Calculated properties

WLaB4 (space group P6/mmm, #191), (10-12) facet; DFT (r2SCAN); WF 3.43 eV
IrLi2As (space group F-43m, #216), (110) facet; DFT (r2SCAN); WF 2.60 eV
GaBi2O5 (space group C2/c, #15), (001) facet; DFT (r2SCAN); WF 5.64 eV
KSrLaTe7 (space group Cmcm), (010) surface; r2SCAN+rVV10; WF 5.29 eV
PtMgH (space group P4/mmm, #123), (111) facet; DFT (r2SCAN); WF 3.92 eV
Ir3VTa2Ge3 (space group Imm2, #44), (010) facet; DFT (r2SCAN); WF 4.36 eV
HfZrOs2 (space group Fm-3m), (110) surface; DFT (r2SCAN); WF 4.43 eV
Pd6ZrY (space group P4/mmm, #123), (112) facet; DFT (r2SCAN); WF 4.35 eV
FeCrB4 (space group Pmmn, #59), (101) facet; DFT (r2SCAN); WF 4.28 eV
Ni3Ge (space group I4/mmm, #139), (213) facet, spin-unpolarized; DFT (r2SCAN); WF 4.83 eV
Sc3ZnAl7Ge (space group P-1), (021) surface; DFT (r2SCAN); WF 4.27 eV
IrCaSi (space group P4/nmm, #129), (001) facet; DFT (r2SCAN); WF 2.47 eV